Calculated properties

monoclinic ZrO2 (space group P2_1/c), vacancy–Sr defect pair (V_O–Sr_Zr), O site (3 × Zr, 2.05–2.16 Å), q = -2 by DFT (r2SCAN) (remark: such values missed their lab check, which had only other elements) → ΔEB(Zr 3d) w.r.t. perfect bulk (initial-state approx., 1 atom, 2.7 Å from defect center) -1.01 eV, ΔEB(Zr 3d) w.r.t. perfect bulk (initial-state approx., 1 atom, 2.8 Å from defect center) -0.76 eV, ΔEB(Zr 3d) w.r.t. perfect bulk (initial-state approx., 1 atom, 3.8 Å from defect center) -0.38 eV